{"compound": "amorphous Si40C44H60 (SiC:H, [H] = 42 at.%)", "system": "reaction Si-C + HF → Si-F + H-C of one molecule with one Si-C bond, one reaction site selected for a low transition state, bond length 1.9 Å, 4 C on the attacked Si, 4 Si on the leaving C, angles to that bond at C of 86°, 121° and 122°", "method": "r²SCAN+rVV10", "remark": "this method missed its lab check on reaction energies; the glass is a bond-switching model", "reaction energy (from the free gas and the empty glass, negative if favourable) [eV]": 0.16}